tetragonal Zn3SSe2 [I-4m2], As-for-Se substitution (AsSe), site fraction 1/10 | r2SCAN50 (remark: doubtful) | computed maximum gap around the Fermi energy: 3.012 eV
CoC4N2H4Cl2 [Cmmm], sheet, 2 layers | rVV10 (remark: doubtful) | VBM depth below vacuum: 4.62 eV
rhombohedral GeHfO3 [R3m] | HSE06 hybrid DFT | ΔE_f: -2.52 eV per atom
(001) monoclinic SnGeO4 surface [C2/m], 22.3 Å thick layer | SevenNet-0+D3(BJ) (machine-learned potential) | surface energy σ: 0.61 J m⁻²
(11-20) trigonal Li2TiN2 surface [P-3m1], 9.1 Å thick layer | HSE06 hybrid DFT | surface energy σ: 1.54 J m⁻²
trigonal KAgOsCl6 [P312], I-for-Cl substitution (ICl), site fraction 1/18 | PET-OMat-S (machine-learned potential) | substitution energy: 0.86 eV
monoclinic WCu4 [Pm], neutral vacant Cu site (VCu) (next to 8 Cu and 2 W), cell size N_atoms = 30 | HSEsol | density of states within about 0.4 eV of the Fermi energy: 0.394 states/eV per atom
La2Cu4Zn3Ga [P-4m2], neutral Ga interstitial, 30-atom cell | HSE06 hybrid DFT | density of states within about 0.4 eV of the Fermi energy: 0.445 states/eV per atom